DFT results

rVV10 gives LuSc2Sn3O6 (C2/m, no. 12) (remark: doubtful: it includes the strain energy of another functional's geometry) a formation energy referenced to the R-3m phases of ScSnO2 and LuSnO2 of 3.549 meV atom⁻¹.